According to DFT-r2SCAN, Cu on Ru's site in amorphous Ru46W28N26 (mean over sites) (remark: not checked against measurements; a learned potential made the glass; only 1 site gave a value; sites were chosen for an easy hop of the host's atom) has a barrier to hop into a neighbouring Ru vacancy of 0.28 eV and an activation energy of the vacancy hop relative to Ru's own (barrier difference less binding) of -0.54 eV.
At the RPBE on r2SCAN geometries level, Ru-site W in amorphous Ru50Zr50 (mean over sites) (remark: not checked against measurements; a learned potential made the glass; sites were chosen for an easy hop of the host's atom) shows a barrier to hop into a neighbouring Ru vacancy of 1.22 eV.
According to DFT-r2SCAN, Ru-site W in amorphous Ru72B28 (mean over sites) (remark: not checked against measurements; a learned potential made the glass; other atoms move most in some hops; sites were chosen for an easy hop of the host's atom) has a barrier to hop into a neighbouring Ru vacancy of 0.79 eV.
At the DFT-r2SCAN level, Al on Ru's site in amorphous Ru46W28N26 (mean over sites) (remark: not checked against measurements; a learned potential made the glass; only 1 site gave a value; sites were chosen for an easy hop of the host's atom) shows a barrier to hop into a neighbouring Ru vacancy of 0.59 eV and an activation energy of the vacancy hop relative to Ru's own (barrier difference less binding) of -0.15 eV.